Relaxed structures from a DFT study of O on As's site at the Al core of the 30° Shockley partial in AlAs (F-43m)

They can include metastable forms and reference structures, such as a clean host or a free molecule. Learned potentials proposed many of the starting structures, and made any amorphous part.

The defect in the dipole's cell (Al288As287O, charge +1), relaxed in r2SCAN:
576
Lattice="21.4726 -19.6914 0.9582 20.3661 19.6914 -0.876 0 0 16.0645" pbc="T T T"
As 12.514 9.418 -0.382
Al 14.852 10.221 -0.258
Al 28.769 10.237 -0.312
As 17.217 6.144 -0.208
As 24.186 6.133 -0.176
Al 26.497 6.948 -0.23
Al 19.543 6.952 -0.176
As 19.515 9.41 -0.19
As 26.466 9.403 -0.234
Al 21.837 10.223 -0.184
As 14.883 12.69 -0.237
Al 17.224 13.498 -0.159
Al 24.152 13.499 -0.177
Al 24.255 3.678 -0.119
As 21.837 12.682 -0.148
As 17.3 15.956 -0.064
As 24.172 15.958 -0.099
Al 15.239 0.418 0.037
Al 22.067 0.402 0.028
Al 19.634 16.805 -0.043
As 12.994 -0.459 0.126
Al 26.9 -2.862 0.22
Al 13.016 -2.923 0.281
As 31.628 -3.62 0.354
Al 10.745 -6.308 0.466
Al 31.651 -6.137 0.463
As 10.779 -3.896 0.471
As 8.402 -7.013 0.594
Al 34.02 -3.319 0.709
Al 6.104 -2.9 0.712
As 6.153 -0.427 0.851
Al 3.915 0.445 0.959
As 41.323 -0.428 1.068
Al 39.034 0.401 1.134
As 4.239 2.888 1.209
O 34.926 0.06 1.289
Al 6.599 3.687 1.273
As 6.655 6.148 1.373
Al 34.601 3.796 1.485
As 34.584 6.232 1.515
As 32.278 3.052 1.61
Al 9.001 6.933 1.553
Al 11.348 10.258 1.604
As 11.441 2.82 1.664
As 13.707 6.141 1.706
Al 29.954 7.011 1.656
As 29.94 9.455 1.678
As 9.598 -0.614 1.757
Al 13.764 3.68 1.782
Al 27.723 3.684 1.831
As 20.708 6.135 1.841
As 27.665 6.142 1.772
Al 23.025 6.949 1.832
Al 16.039 6.955 1.787
As 16.023 9.418 1.763
As 22.994 9.406 1.821
Al 18.355 10.226 1.817
Al 25.309 10.218 1.783
As 25.3 12.675 1.815
As 30.073 -0.466 1.883
As 18.458 2.864 1.89
As 25.422 2.86 1.895
Al 20.776 3.679 1.902
As 18.369 12.686 1.854
Al 20.694 13.508 1.872
Al 23.066 16.804 1.939
As 23.257 -0.421 2.038
Al 25.56 0.406 2.004
As 20.747 15.968 1.963
As 16.306 -0.413 2.101
Al 11.788 0.405 2.054
Al 18.608 0.411 2.053
As 18.777 -16.822 2.213
Al 21.086 -15.982 2.172
As 21.148 -13.523 2.249
As 21.08 -3.689 2.179
Al 16.438 -2.87 2.21
Al 23.395 -2.874 2.182
Al 16.535 -12.677 2.31
Al 23.47 -12.706 2.256
As 16.534 -10.224 2.334
As 23.492 -10.245 2.283
Al 18.848 -9.416 2.287
Al 25.818 -9.433 2.326
As 18.824 -6.959 2.269
As 25.81 -6.971 2.295
Al 21.14 -6.146 2.25
As 14.14 -3.704 2.309
As 28.099 -3.692 2.268
Al 14.182 -6.163 2.352
Al 28.135 -6.154 2.369
Al 9.565 -3.015 2.398
Al 30.423 -2.86 2.352
As 30.496 -10.277 2.466
Al 11.895 -9.447 2.466
As 11.881 -7 2.498
As 32.838 -6.942 2.509
Al 7.242 -6.206 2.614
Al 31.923 0.878 2.551
Al 35.181 -6.148 2.705
As 7.255 -3.755 2.67
Al 7.502 0.416 2.739
As 35.236 -3.63 2.791
Al 37.631 -2.847 2.881
Al 35.529 0.443 2.894
As 2.854 -0.423 2.98
Al 0.568 0.424 3.042
As 37.816 -0.404 3.096
As 7.82 2.826 3.267
As 35.687 2.877 3.443
Al 33.439 7.012 3.549
Al 10.19 3.592 3.606
As 10.183 6.078 3.59
As 12.513 9.422 3.637
Al 31.155 3.84 3.691
As 31.109 6.265 3.662
Al 12.512 6.941 3.691
Al 14.843 10.249 3.75
Al 28.781 10.246 3.701
As 14.944 2.859 3.83
As 28.905 2.852 3.824
As 17.212 6.138 3.809
As 24.193 6.136 3.837
Al 19.539 6.95 3.842
Al 26.503 6.958 3.783
As 19.516 9.41 3.828
As 26.473 9.414 3.78
Al 21.839 10.227 3.834
As 14.862 12.728 3.774
Al 24.166 13.509 3.84
As 21.95 2.859 3.918
Al 17.276 3.678 3.88
Al 24.256 3.68 3.895
As 21.848 12.688 3.87
Al 17.205 13.522 3.855
As 17.248 15.982 3.947
As 24.22 15.974 3.917
As 26.698 -0.425 4.042
Al 22.095 0.405 4.035
Al 29.001 0.372 3.978
Al 19.587 16.812 3.974
As 19.797 -0.417 4.053
Al 15.084 0.411 4.076
As 22.229 -16.807 4.176
Al 17.62 -15.978 4.227
Al 24.558 -15.981 4.184
As 17.608 -3.693 4.213
As 24.575 -3.696 4.211
Al 19.914 -2.872 4.179
Al 26.895 -2.874 4.248
As 12.747 -0.427 4.191
As 17.677 -13.517 4.301
As 24.63 -13.521 4.268
Al 19.991 -12.698 4.264
Al 26.962 -12.709 4.331
As 20.005 -10.238 4.292
As 26.996 -10.243 4.346
Al 22.324 -9.424 4.288
As 15.355 -6.97 4.344
As 22.307 -6.965 4.267
Al 24.629 -6.155 4.291
Al 17.664 -6.149 4.279
Al 12.958 -2.882 4.302
As 13.07 -10.242 4.446
Al 15.379 -9.422 4.355
As 29.342 -6.951 4.398
As 31.701 -3.599 4.4
Al 29.329 -9.43 4.451
Al 10.69 -6.147 4.491
Al 31.669 -6.093 4.492
As 10.646 -3.656 4.502
As 8.396 -6.993 4.609
Al 6.176 -2.898 4.724
Al 34.053 -2.8 4.818
As 6.439 -0.432 4.82
Al 4.098 0.414 4.951
As 34.465 -0.386 5.061
As 41.204 -0.416 5.089
Al 32.278 0.683 5.054
Al 38.909 0.429 5.158
As 4.269 2.871 5.218
Al 6.616 3.676 5.274
As 6.664 6.141 5.378
Al 34.594 3.766 5.481
As 34.6 6.21 5.534
Al 9.005 6.934 5.562
Al 11.345 10.266 5.622
As 11.397 2.791 5.705
As 32.294 3.036 5.684
As 13.695 6.125 5.725
Al 29.952 7.015 5.693
As 29.939 9.458 5.698
Al 13.741 3.657 5.807
Al 27.72 3.684 5.822
As 27.663 6.142 5.782
Al 23.027 6.947 5.845
Al 16.028 6.955 5.798
As 16.014 9.424 5.768
As 22.994 9.403 5.836
Al 18.347 10.232 5.828
Al 25.308 10.214 5.799
As 25.296 12.668 5.836
As 18.464 2.863 5.901
As 25.419 2.858 5.904
Al 20.78 3.678 5.916
As 20.71 6.134 5.855
As 18.361 12.695 5.861
Al 20.688 13.514 5.881
Al 23.061 16.812 5.936
As 30.259 -0.383 5.995
Al 18.623 0.41 6.035
Al 25.535 0.403 6.036
As 20.738 15.975 5.962
As 16.326 -0.42 6.052
As 23.239 -0.423 6.064
As 18.748 -16.806 6.228
Al 21.069 -15.981 6.191
As 21.077 -3.691 6.202
Al 16.439 -2.875 6.209
Al 23.391 -2.876 6.202
As 21.141 -13.521 6.266
Al 16.541 -12.68 6.327
Al 23.464 -12.699 6.274
As 23.492 -10.238 6.299
Al 18.849 -9.416 6.307
Al 25.82 -9.426 6.344
As 18.822 -6.96 6.291
As 25.818 -6.963 6.312
Al 21.138 -6.148 6.27
As 14.142 -3.713 6.286
As 28.116 -3.674 6.285
Al 30.442 -2.815 6.343
Al 11.657 0.391 6.272
As 16.536 -10.227 6.357
As 11.884 -7.006 6.446
Al 14.186 -6.169 6.352
Al 28.145 -6.139 6.383
As 30.497 -10.278 6.48
Al 11.896 -9.452 6.454
As 32.835 -6.944 6.529
Al 7.237 -6.218 6.642
Al 9.538 -3.012 6.635
Al 35.169 -6.133 6.741
As 7.233 -3.772 6.724
As 35.213 -3.664 6.83
Al 37.576 -2.866 6.928
As 2.86 -0.412 6.921
Al 0.558 0.423 7.005
Al 7.368 0.44 6.962
As 37.765 -0.414 7.165
Al 35.468 0.435 7.232
As 9.54 -0.605 7.257
As 7.781 2.86 7.305
As 35.667 2.888 7.476
Al 10.166 3.61 7.636
As 10.174 6.09 7.608
Al 33.434 7.005 7.563
Al 31.121 3.773 7.7
As 31.115 6.219 7.678
Al 12.508 6.944 7.707
As 12.513 9.422 7.651
Al 28.77 10.235 7.72
As 14.967 2.861 7.841
As 28.857 2.886 7.838
As 17.217 6.146 7.817
Al 26.5 6.945 7.801
As 19.513 9.414 7.838
As 26.467 9.401 7.796
Al 14.846 10.243 7.768
Al 21.835 10.226 7.846
As 14.868 12.714 7.79
Al 29.021 0.439 7.949
As 21.947 2.856 7.935
Al 17.286 3.69 7.888
Al 24.258 3.675 7.911
As 24.188 6.131 7.854
Al 19.542 6.955 7.854
As 21.834 12.685 7.881
Al 17.206 13.52 7.873
Al 24.149 13.5 7.853
As 24.169 15.959 7.93
As 26.727 -0.414 8.039
As 17.265 15.98 7.964
Al 19.602 16.813 7.989
As 19.76 -0.415 8.076
Al 15.239 0.418 8.069
Al 22.068 0.401 8.057
As 22.226 -16.81 8.184
Al 24.559 -15.985 8.188
As 17.59 -3.689 8.231
As 24.58 -3.692 8.226
Al 19.899 -2.87 8.196
As 12.994 -0.459 8.158
Al 17.61 -15.984 8.259
As 17.672 -13.523 8.323
As 24.629 -13.525 8.275
Al 19.987 -12.702 8.284
Al 26.965 -12.72 8.34
As 20.005 -10.242 8.31
Al 22.324 -9.425 8.306
As 22.31 -6.966 8.283
Al 24.632 -6.151 8.305
Al 17.651 -6.147 8.297
Al 13.016 -2.923 8.313
Al 26.9 -2.865 8.257
As 26.995 -10.252 8.36
Al 15.367 -9.422 8.373
As 15.339 -6.965 8.364
As 29.339 -6.955 8.414
As 31.693 -3.601 8.409
As 13.052 -10.232 8.463
Al 29.328 -9.433 8.465
Al 10.745 -6.308 8.5
Al 31.664 -6.087 8.505
As 10.78 -3.896 8.504
As 8.403 -7.015 8.626
Al 6.102 -2.9 8.742
Al 34.046 -2.805 8.853
As 6.146 -0.427 8.883
Al 3.906 0.444 8.991
As 41.255 -0.416 9.102
Al 38.951 0.419 9.176
As 4.235 2.887 9.242
As 34.249 -0.37 9.258
Al 6.596 3.686 9.306
As 6.653 6.147 9.406
Al 34.547 3.737 9.52
As 34.59 6.188 9.551
Al 8.999 6.933 9.585
Al 11.345 10.262 9.637
As 11.441 2.82 9.695
As 32.241 3.006 9.686
As 13.708 6.14 9.736
Al 29.954 7.014 9.697
As 29.94 9.457 9.712
As 9.597 -0.614 9.788
Al 13.764 3.68 9.813
As 27.664 6.146 9.804
Al 16.04 6.953 9.812
As 16.025 9.414 9.78
Al 18.352 10.231 9.845
Al 25.308 10.218 9.812
As 25.299 12.674 9.844
As 18.458 2.864 9.919
As 25.418 2.859 9.925
Al 20.776 3.678 9.931
Al 27.718 3.688 9.863
As 20.707 6.135 9.869
Al 23.025 6.948 9.861
As 22.993 9.406 9.85
As 18.366 12.693 9.878
Al 20.69 13.512 9.9
As 30.1 -0.419 9.973
Al 25.553 0.404 10.037
As 20.739 15.973 9.986
Al 23.06 16.806 9.966
As 16.306 -0.413 10.132
As 23.251 -0.422 10.069
Al 11.787 0.405 10.086
Al 18.608 0.411 10.083
Al 21.071 -15.986 10.208
As 21.076 -3.692 10.211
Al 16.438 -2.87 10.242
Al 23.391 -2.876 10.213
As 18.752 -16.813 10.25
As 21.142 -13.527 10.283
Al 16.529 -12.692 10.345
Al 23.465 -12.709 10.289
As 23.49 -10.247 10.316
Al 18.845 -9.422 10.32
As 18.821 -6.965 10.301
As 25.809 -6.972 10.328
Al 21.137 -6.149 10.282
As 14.14 -3.706 10.341
As 28.094 -3.691 10.302
Al 30.41 -2.826 10.335
As 16.531 -10.236 10.368
Al 25.816 -9.434 10.357
Al 14.182 -6.165 10.385
Al 28.135 -6.15 10.395
Al 9.565 -3.015 10.429
Al 32.253 0.65 10.351
As 30.495 -10.279 10.498
Al 11.897 -9.452 10.502
As 11.882 -7.004 10.531
As 32.839 -6.948 10.54
Al 7.241 -6.206 10.645
As 7.254 -3.755 10.699
Al 35.176 -6.145 10.751
Al 7.501 0.415 10.767
As 35.229 -3.677 10.851
Al 37.589 -2.874 10.943
As 2.834 -0.421 11.008
Al 0.54 0.421 11.068
As 37.791 -0.423 11.173
As 7.819 2.824 11.298
Al 35.484 0.365 11.364
As 35.656 2.848 11.499
Al 10.189 3.59 11.637
As 10.182 6.074 11.621
Al 33.438 6.99 11.58
Al 31.14 3.828 11.713
As 31.105 6.258 11.699
Al 12.511 6.934 11.722
As 12.514 9.412 11.666
Al 28.779 10.248 11.734
As 17.212 6.136 11.838
Al 26.501 6.961 11.814
As 26.471 9.417 11.812
Al 14.852 10.214 11.779
As 14.884 12.678 11.786
As 14.944 2.858 11.861
As 21.947 2.859 11.949
As 28.884 2.866 11.859
Al 17.277 3.677 11.91
Al 24.253 3.68 11.925
As 24.191 6.137 11.869
Al 19.539 6.949 11.872
As 19.516 9.409 11.854
Al 21.839 10.226 11.863
As 21.848 12.688 11.896
Al 17.212 13.51 11.892
Al 24.166 13.509 11.869
As 24.22 15.974 11.942
Al 28.981 0.393 11.996
As 17.263 15.972 11.986
Al 19.596 16.808 12.007
As 19.793 -0.418 12.085
As 26.685 -0.421 12.077
Al 15.084 0.41 12.107
Al 22.09 0.405 12.065
As 22.219 -16.81 12.209
Al 24.551 -15.983 12.215
As 17.607 -3.696 12.246
As 24.568 -3.699 12.243
Al 19.912 -2.873 12.211
As 12.748 -0.427 12.222
Al 17.595 -15.999 12.277
As 17.666 -13.534 12.339
As 24.626 -13.523 12.3
Al 19.981 -12.708 12.299
As 19.999 -10.246 12.326
Al 22.319 -9.429 12.32
As 22.303 -6.969 12.299
Al 17.662 -6.152 12.311
Al 24.625 -6.157 12.32
Al 12.957 -2.882 12.333
Al 26.884 -2.868 12.27
Al 26.959 -12.711 12.362
As 26.994 -10.244 12.378
Al 15.376 -9.429 12.388
As 15.354 -6.975 12.376
As 29.343 -6.95 12.426
As 31.704 -3.592 12.402
As 13.072 -10.259 12.477
Al 29.328 -9.43 12.48
Al 10.69 -6.147 12.521
Al 31.67 -6.085 12.509
As 10.645 -3.656 12.534
As 8.394 -6.991 12.641
Al 6.176 -2.899 12.753
As 6.438 -0.433 12.847
Al 34.058 -2.798 12.854
Al 4.098 0.414 12.972
Al 32.328 0.644 12.955
As 41.203 -0.42 13.134
Al 38.905 0.418 13.216
As 4.268 2.87 13.246
Al 6.615 3.675 13.303
As 6.663 6.139 13.409
As 34.435 -0.437 13.525
Al 34.567 3.742 13.532
As 34.597 6.192 13.573
Al 9.004 6.929 13.593
Al 11.344 10.251 13.649
As 11.397 2.79 13.737
As 32.275 2.988 13.685
Al 29.948 7.019 13.72
As 29.937 9.462 13.73
Al 13.741 3.654 13.84
Al 27.707 3.693 13.847
As 13.695 6.121 13.757
As 27.658 6.151 13.816
Al 16.031 6.943 13.833
As 16.02 9.407 13.805
Al 25.307 10.214 13.831
As 18.463 2.864 13.935
As 25.409 2.861 13.939
Al 20.78 3.678 13.948
As 20.709 6.134 13.886
Al 23.026 6.947 13.877
As 22.992 9.404 13.868
Al 18.352 10.22 13.861
As 18.372 12.681 13.893
As 25.294 12.669 13.867
Al 20.697 13.507 13.912
As 30.276 -0.354 13.986
As 20.753 15.968 13.99
Al 23.072 16.809 13.966
As 16.326 -0.42 14.085
As 23.228 -0.424 14.097
Al 18.622 0.41 14.068
Al 25.521 0.405 14.063
Al 21.062 -15.984 14.226
As 21.074 -3.693 14.235
Al 16.439 -2.875 14.241
Al 23.388 -2.877 14.233
As 18.742 -16.814 14.272
As 21.138 -13.524 14.299
Al 23.461 -12.701 14.306
As 23.49 -10.24 14.331
Al 18.846 -9.421 14.339
As 18.82 -6.963 14.324
As 25.814 -6.964 14.342
Al 21.136 -6.15 14.302
As 14.141 -3.713 14.318
As 28.107 -3.674 14.31
Al 30.413 -2.784 14.295
Al 11.657 0.39 14.304
Al 16.534 -12.688 14.363
As 16.533 -10.234 14.39
Al 25.818 -9.428 14.374
Al 14.185 -6.169 14.383
Al 28.141 -6.141 14.403
As 30.495 -10.283 14.51
Al 11.894 -9.452 14.479
As 11.883 -7.006 14.475
As 32.837 -6.957 14.551
Al 7.236 -6.217 14.674
Al 35.198 -6.229 14.748
Al 9.537 -3.011 14.667
As 7.231 -3.77 14.755
As 35.29 -3.756 14.792
As 2.88 -0.416 14.949
Al 37.636 -2.865 14.981
Al 0.586 0.423 15.028
Al 7.369 0.44 14.991
As 37.775 -0.417 15.241
As 9.541 -0.605 15.289
As 7.781 2.86 15.335
As 35.662 2.878 15.53
As 10.174 6.088 15.64
Al 33.427 7.015 15.583
Al 35.498 0.409 15.731
Al 10.166 3.608 15.668
Al 31.11 3.766 15.679
As 31.114 6.213 15.702
Al 12.508 6.939 15.739
Al 29.008 0.444 15.916
As 14.967 2.861 15.875
As 28.85 2.888 15.865
Al 17.286 3.689 15.924
As 21.946 2.857 15.97
As 19.759 -0.414 16.11
As 26.721 -0.413 16.063
As 22.234 -16.81 16.212
Al 24.565 -15.984 16.217
Al 19.899 -2.869 16.229
Al 17.606 -15.991 16.305
As 24.631 -13.525 16.306
Al 19.986 -12.703 16.317
As 20.005 -10.243 16.342
Al 22.324 -9.425 16.338
As 22.311 -6.966 16.315
Al 24.632 -6.151 16.336
Al 17.651 -6.146 16.329
As 17.59 -3.688 16.264
As 24.582 -3.692 16.258
As 17.672 -13.527 16.359
Al 26.965 -12.722 16.371
As 26.993 -10.254 16.391
Al 15.365 -9.42 16.403
As 15.338 -6.963 16.395
As 29.323 -6.964 16.442
As 13.048 -10.224 16.49
Al 29.326 -9.444 16.496
